Calculated properties

Compound, Symmetry, Functional, Remark, Enthalpy of mixing ΔH_mix from the Pm end members SnSi3C2Ge2 and PbSi3C2Ge2 [meV/atom]
SnPbSi6C4Ge4, Pm, DFT (PBE), doubtful: the cell and its end members may not have kept one structure, 42.00